Simulation summary

DFT-PBEsol run on NbCoCuIn (F-43m) finished: vL (polycrystal) = 5.059 km s⁻¹, transverse wave speed cT in a polycrystalline solid = 2.226 km s⁻¹, Debye temperature from elastic constants = 307.4 K
hybrid DFT (HSE06) run on Ba2PtZn3Ga4 (P-4m2), neutral barium self-interstitial, 30 atoms per supercell, pure elements as reference (remark: doubtful: it includes the strain energy of another functional's geometry) finished: defect formation enthalpy ΔHf = 3.51 eV
DFT (r2SCAN) run on Cs2HgBr (Cmcm), (001) slab, d_slab = 10.3 Å finished: electronic DOS in a window of about ±0.2 eV centered on the Fermi energy = 0.489 states/eV per atom
HISS run on Ir4Rh4Ni, (110) surface slab, about 11 Å thick, orientation given in the ordered crystal's axes, with platinum in place of the outermost iridium finished: work function Φ = 5.43 eV